Simulation summary

We ran our DFT code (r2SCAN) on a crystal of WS$_{2}$ grown at anion share 0 and a temperature of 900 °C, with tantalum doping of 10^19 per cm³ (remark: an upper limit) and found that its base-10 logarithm of the compensating charge per cubic centimeter is 12.

We ran VASP (PBEsol with hybrid band edges) on (Na, Ge)-codoped SnSe (10^18.63 and 10^19.4 cm⁻³, respectively) grown at 300 °C and an anion share of 1 (remark: an upper limit) and found that its base-10 logarithm of the compensating charge per cubic centimeter is 12.